{"compound": "β-Si3N4(0001) with 6.0 F and 6.0 NH per nm²", "system": "etch step (*N)SiF3 + HF(g) → *NH + SiF4(g) (HF breaking the last Si-N back bond; once the site has reacted with 2 HF), 1.50 nm² cell", "method": "HSE06-D3(BJ)//r2SCAN+rVV10", "remark": "not checked against measurements", "reactant adsorption energy (negative if bound) [eV]": -0.29, "relative energy of the separated products (separated reactants = 0) [eV]": -0.72, "ΔE (separated reactants → adsorbed products) [eV]": -0.99, "desorption energy E_des of the volatile product [eV]": 0.27}
{"compound": "CH2(ads) on CH3-precovered Ru(10-15) with a CH3 areal density of 7.4 × 10^14 cm⁻²", "system": "1.35 nm² cell", "method": "optB88-vdW//rev-vdW-DF2", "remark": "the same calculation in rev-vdW-DF2 missed its lab check on clean surfaces", "formation energy referenced to gas-phase CH4 and H2 [eV]": 0.99, "adsorption energy difference from the bare surface (positive if weaker) [eV]": 0.53}
{"compound": "α-quartz SiO2", "space_group": "No. 154", "system": "F–S defect pair (F_i–S_O), charge 0, spin 1/2, about C1 symmetry, nucleus: O with 2 Si at 1.61 to 1.62 Å, 2.88 Å from the atom with the most spin", "method": "r2SCAN on HSE06 geometries", "¹⁷O quadrupolar coupling constant CQ [MHz]": -5.19, "Voronoi spin population of the atom [electrons]": 0.029}
{"compound": "gaseous P(SMe)3", "system": "name: tris(methanethiolato)phosphine", "method": "ωB97X-D3(BJ)", "Hirshfeld atomic charge of P [e]": 0.07, "least positive Hirshfeld charge on one methanethiolato ligand [e]": -0.05, "most positive Hirshfeld charge on one methanethiolato ligand [e]": -0.01}
{"compound": "Nb4N3", "space_group": "No. 139", "system": "Cr replacing Nb (Cr_Nb), the lowest of the inequivalent sites", "method": "PBEsol on r2SCAN geometries", "remark": "not checked against measurements", "Cr impurity formation energy, referenced to bulk Cr and bulk Nb [eV]": 1.62}
{"compound": "c-Ge (Fd-3m) containing 1.4×10²¹ Be atoms per cm³ on lattice sites (3.12 at.%)", "system": "periodic array of neutral dopants, at the undoped r2SCAN lattice, no spin-orbit coupling, conduction band edge taken at L", "method": "r²SCAN", "remark": "the same calculation in HSE06 missed its lab check; the band edge that is followed isn't the host's outermost in this method", "calculated change in Eg on adding as many holes to the undoped host in jellium [eV]": 0.030}
{"compound": "clean GaSb(110)", "system": "reaction Al(CH3)3(g) → Al(CH3)2* + CH3* (dissociative adsorption; Al(CH3)2 goes to the Sb atom and CH3 to the Ga atom) at two bonded surface atoms (bare Ga and bare Sb), 1.58 nm² cell", "method": "transition-state theory on ωB97M-V//r2SCAN+rVV10", "remark": "r2SCAN+rVV10 missed its lab check on barriers", "log rate (base 10, s⁻¹ per free site) with the gas at 1 Torr as the initial state, at 550 °C": 3.9, "log rate (base 10, s⁻¹ per free site) with the gas at 1 Torr as the initial state, at 700 °C": 3.3, "lg(k/s⁻¹), adsorbed state → TS, at 400 °C": 12.0, "lg(k/s⁻¹), adsorbed state → TS, at 550 °C": 12.1, "lg(k/s⁻¹), adsorbed state → TS, at 700 °C": 12.2}
{"compound": "a-Ga-Zn-O (cation ratio Ga:Zn = 1:2)", "system": "Zn atom (neighbours O at 1.90, 1.95 and 2.06 Å; H at 1.66 Å; nearest metal Zn at 2.92 Å; 1.66 Å from the defect) at interstitial H (charge -1; as H on metal; nearest metals Zn at 1.7 Å, Ga at 1.7 Å, Zn at 2.7 Å, Zn at 3.0 Å and Zn at 3.1 Å)", "method": "r2SCAN ΔSCF", "remark": "not checked against measurements; a learned potential made the glass; usually not the lowest form at this charge; without the cell's charged background, about 0.2 eV higher per unit of positive charge", "Zn 2p binding energy relative to the average for zinc in the defect-free film [eV]": -0.06}